First-principles data

formula  symmetry  theory  remark  result
Al2 O5 Rh1  P2₁/c, monoclinic  r2SCAN  -  ΔHf -2.38 eV atom⁻¹
O5 Sr3 V1  P4/ncc, tetragonal  HSE06  the magnetic order is undecided  net spin moment 0.11 Bohr magnetons per atom
Mn3 Sc2 Si3 Ti1  Amm2, orthorhombic  r2SCAN  -  shear elastic modulus 75 GPa; elastic modulus (E) 179 GPa
FeF3  Cmcm  r2SCAN+U  -  shear elastic modulus 37 GPa; elastic modulus (E) 92 GPa